When Hg₂MgS₂Se (space group No. 107) is calculated with HSE06 hybrid DFT, the N(E) within ~0.2 eV of EF is 0.128 states/eV per atom.
We ran MS1 on ZnMg₃Cu₄Pd (space group No. 42) and found that its N(E) within ~0.2 eV of EF is 0.310 states/eV per atom.
When ordered La₂In₀.₅Ga₀.₅N (space group No. 187) (on the lattice of Sc4InGaN2) is calculated with BEEF-vdW, the N(E) within ~0.2 eV of EF is 0.817 states/eV per atom.
When ordered Sn₀.₆Ge₀.₁Si₀.₃ (space group No. 160) (+3% biaxial strain in the (0001) plane) is calculated with HSE06 hybrid DFT, the N(E) within ~0.2 eV of EF is 0.054 states/eV per atom.
When PbPtNb (space group No. 189) is calculated with DFT-LDA, the N(E) within ~0.2 eV of EF is 1.057 states/eV per atom.
When PdIrMnTi (space group No. 131) is calculated with DFT (PBEsol), the N(E) within ~0.2 eV of EF is 0.927 states/eV per atom, the near-EF spin polarization is -14.08 %, the Hill shear modulus is 95.49 GPa, the VRH-averaged elastic modulus E is 243.4 GPa, the elastic modulus C11 is 244.2 GPa and the elastic modulus C12 is 101.6 GPa.
When Al₆CuNi₃ (space group No. 156) (+0.75% shear strain between [1-100] and [0001]) is calculated with SOGGA, the N(E) within ~0.2 eV of EF is 0.236 states/eV per atom, the total energy per atom referenced to zero strain is 0.223 meV/atom and the σ_shear is 0.694 GPa.
When Cr₇V (space group No. 139) (at 6 GPa) is calculated with DFT-LDA, the N(E) within ~0.2 eV of EF is 0.609 states/eV per atom.
When 9R Cu is calculated with r2SCAN+rVV10, the N(E) within ~0.2 eV of EF is 0.292 states/eV per atom and the average vF is 10.61 10⁵ m/s.
We ran WC on MgLaNi2Sb2 (space group P-3m1) and found that its N(E) within ~0.2 eV of EF is 0.523 states/eV per atom.
When Ru₅Ge (space group No. 65) (+3% shear strain between [001] and [100]) is calculated with r2SCAN meta-GGA, the N(E) within ~0.2 eV of EF is 1.044 states/eV per atom, the total energy per atom referenced to zero strain is 7.674 meV/atom and the σ_shear is 5.881 GPa.
We ran r2SCAN meta-GGA on CuLi₇ (space group No. 69) and found that its N(E) within ~0.2 eV of EF is 0.411 states/eV per atom, its Hill shear modulus is 5.53 GPa, its VRH-averaged elastic modulus E is 15.10 GPa, its Poisson's ratio (Voigt–Reuss–Hill average) is 0.365, its longitudinal sound speed in the polycrystalline material is 4.434 km/s and its aggregate shear-wave velocity VS is 2.043 km/s.
When Ba2Mn2O5 (space group P4/mmm) is calculated with r2SCAN meta-GGA (remark: not the ground state), the N(E) within ~0.2 eV of EF is 0.209 states/eV per atom, the near-EF spin polarization is 93.96 % and the maximum atom-resolved spin moment is 3.444 μB.
We ran TPSS on Pt₂HfS₂Se₄ (space group No. 164) (on the lattice of TiPt2S2Se4) and found that its N(E) within ~0.2 eV of EF is 0.123 states/eV per atom.
When Sn₅Ag₂ (space group No. 12) is calculated with DFT (PBEsol), the N(E) within ~0.2 eV of EF is 0.437 states/eV per atom.
When Zr2VS4Se2 (space group P3m1) (at 2 GPa) is calculated with HSE06+D3(BJ), the N(E) within ~0.2 eV of EF is 0.048 states/eV per atom, the near-EF spin polarization is 59.60 % and the maximum atom-resolved spin moment is 1.340 μB.
We ran BEEF-vdW on SnNb₅ (space group No. 65) and found that its N(E) within ~0.2 eV of EF is 0.893 states/eV per atom.
We ran DFT-LDA on AgNb₃ (space group No. 129) and found that its N(E) within ~0.2 eV of EF is 0.841 states/eV per atom.
When Pt₂Nb₃ (space group No. 139) is calculated with r2SCAN+SOC, the N(E) within ~0.2 eV of EF is 0.742 states/eV per atom.
When RuNb₅ (space group No. 123) (+1% biaxial strain in the (001) plane) is calculated with DFT (PBEsol), the N(E) within ~0.2 eV of EF is 0.735 states/eV per atom, the total energy per atom referenced to zero strain is 3.171 meV/atom and the mean biaxial stress (tension positive) is 3.528 GPa.
When Al₅NiAgRh (space group No. 156) (at 6 GPa) is calculated with SCAN, the N(E) within ~0.2 eV of EF is 0.211 states/eV per atom.
When Fe₃MgO₄ (space group No. 221) (spins parallel) is calculated with PBEsol+SOC, the N(E) within ~0.2 eV of EF is 0.696 states/eV per atom, the maximum atom-resolved spin moment is 3.585 μB and the maximum absolute site-resolved orbital moment m_orb is 0.081 μB.
When AlB2-type MoB₂ (+1% uniaxial strain along [1-100]) is calculated with DFT-LDA, the N(E) within ~0.2 eV of EF is 0.476 states/eV per atom, the average vF is 6.643 10⁵ m/s, the total energy per atom referenced to zero strain is 1.330 meV/atom and the uniaxial stress (tension positive) is 4.815 GPa.
When WAs₂ (space group No. 12) (-1.2% biaxial strain in the (100) plane) is calculated with HSE06 hybrid DFT, the N(E) within ~0.2 eV of EF is 0.271 states/eV per atom.